First-principles data

Na2LaSbS4 in P2/m
functional: LDA
volume: 23.0 Å³ per atom

B3N2P in C222, neutral P-on-B antisite defect (next to 3 N and 1 P), 24-atom cell, from the pure elements
functional: HSE06
remark: doubtful: it includes the strain energy of another functional's geometry
formation energy: 3.77 eV